First-principles data

LDA gives InAl<sub>3</sub>C<sub>3</sub> (P-6m2) an a of 3.376 Å, a length of lattice vector c of 9.357 Å, a mass density of 4.166 g cm⁻³, an average nearest-neighbour interatomic distance of 2.002 Å, a d<sub>min</sub>(C–first shell) of 1.949 Å and a maximum first-shell bond length around carbon of 2.115 Å.

PBE predicts that K<sub>2</sub>ClBr (P4/mmm) has a cell volume per atom of 35.1 Å³/atom.

PBE predicts that ruthenium disulfide (RuS<sub>2</sub>) (Pnnm) (remark: without LO-TO splitting) has a highest optical phonon frequency at Γ of 462 cm^-1.

PBEsol gives Bi2AlFeO6 (R3) (-3% uniaxial strain along [0001]) (remark: not the ground state) a largest atomic spin magnetic moment of 3.947 μ_B, an elastic strain energy of 5.582 meV/atom and a stress along the uniaxial loading direction (positive for tension) of -4.871 GPa.

revTPSS predicts that Al3PAs2 (P3m1) has an electron effective mass of 0.32 m₀.

MACE-MPA-0 (machine-learned potential) gives tetragonal SRO (I4/mcm) (ε<sub>biax</sub> = -2.4% in the (100) plane, all other strains zero) an elastic strain energy of 18.12 meV/atom and an average in-plane stress (σ<sub>xx</sub> + σ<sub>yy</sub>)/2 (tensile > 0) of -10.21 GPa.

PBE gives TiVO4 (I-4m2) (-0.5% uniaxial strain along [001]) a mean ε<sub>trans</sub> of 0.140 %.

LDA predicts that Sr<sub>3</sub>ZrHfTiO<sub>9</sub> (Amm2) has an electron effective mass of 0.64 m₀.

PBEsol predicts that W<sub>2</sub>AlN<sub>3</sub> (Immm) (at 4 gigapascals) has an a of 2.818 Å, a unit cell dimension b of 4.137 Å, a length of lattice vector c of 9.592 Å, a mass density of 12.97 g cm⁻³, an average nearest-neighbour interatomic distance of 2.021 Å and a d<sub>min</sub>(W–first shell) of 2.111 Å.

PBE predicts that γ-Nb<sub>4</sub>N<sub>3</sub> ([110]–[001] shear strain: +2.4%) has a density of electronic states g(E) within roughly 0.2 eV on either side of the Fermi level of 0.404 states/eV per atom, an elastic strain energy of 2.090 meV/atom and a tangential stress of 2.332 GPa.

optB88-vdW predicts that YReIr<sub>2</sub>Si<sub>2</sub> (Cmmm) has a theoretical energy band gap of 0.00 eV.

r2SCAN predicts that Ca<sub>3</sub>In (Fm-3m) (-2% isotropic strain within the (001) plane) has a density of electronic states g(E) within roughly 0.2 eV on either side of the Fermi level of 0.685 states/eV per atom, a ⟨v<sub>F</sub>⟩ of 4.055 10⁵ m/s, an elastic strain energy of 2.595 meV/atom and an average in-plane stress (σ<sub>xx</sub> + σ<sub>yy</sub>)/2 (tensile > 0) of -0.590 GPa.

PBE predicts that AlB2-type hafnium diboride (P6/mmm) has a ρ<sub>0λ</sub> along c of 23.39 10⁻¹⁶ Ω m².

LDA predicts that barium aluminum niobate (Ba<sub>2</sub>AlNbO<sub>6</sub>) (Fm-3m) (remark: doubtful) has an electron effective mass of 1.02 m₀.

optB88-vdW gives NbPI (P-6m2) a cell volume per atom of 26.6 Å³/atom.

PBEsol predicts that KLaTi2O6 (Amm2) (remark: doubtful) has a directional harmonic mean hole mass ⟨1/m<sub>h</sub>*⟩⁻¹ of 1.251 m₀.

PBE predicts that Cs<sub>4</sub>AgF<sub>5</sub> (C2/m) has a mass density of 4.113 g cm⁻³, an average nearest-neighbour interatomic distance of 2.581 Å, an a of 15.13 Å, a unit cell dimension b of 4.433 Å, a length of lattice vector c of 10.55 Å and a ∠(a, c) of the conventional cell of 123.0 degrees.

MS2 gives Ta<sub>3</sub>Ga (Pm-3n) a formation energy per atom of -0.12 eV per atom.

PET-OMat-S (machine-learned potential) gives TaWC<sub>2</sub> (P4/mmm) a minimum optical phonon frequency ω<sub>min</sub> at the Γ point (imaginary modes negative) of 58.95 cm^-1.

PBEsol gives PrNi<sub>2</sub>B<sub>2</sub>C (I4/mmm) (+2.4% isotropic strain within the (110) plane) (remark: doubtful: the cells may be in different spin or electronic states, so their differences needn't come from the stated change) a total magnetic moment per atom of 0.35 μ_B/atom.

CHGNet 0.3.0 (machine-learned potential) predicts that silicon carbide (SiC) (P6<sub>3</sub>/mmc) (-1% [11-20] uniaxial strain) has a minimum optical phonon frequency ω<sub>min</sub> at the Γ point (imaginary modes negative) of 313.4 cm^-1.

BLYP gives RhCuAl<sub>2</sub> (P4mm) a cell volume per atom of 14.8 Å³/atom.

r2SCAN predicts that AlBN2 (P3m1) (-4.5% biaxial strain in the (0001) plane) has a cell volume per atom of 7.6 Å³/atom.

WC gives an atomically thin sheet of tin diselenide (SnSe<sub>2</sub>) (uniaxial strain ε<sub>yy</sub> = +1.2%, y in-plane and ⊥ shortest lattice vector) a theoretical E<sub>g</sub>^dir of 1.101 eV.